Simulation summary

Within rev-vdW-DF2, scission of Ti(C₆H₆)₂* into Ti(C₆H₆)* and C₆H₆* on Si-terminated TiSi₂ (111) in the C54 structure, precovered with 7.7 CH₃ per nm² (surface cell area 1.82 nm²) (remark: the surface itself rearranges) is found to have a Ti-C distance in the transition state (breaking bond) of 3.06 Å, a magnitude of the transition state's imaginary frequency (rigid slab) of 23 cm-1, a net Bader charge on the adsorbate in the transition state of 0.66 e and a zero-point correction to the forward barrier of 0.03 eV.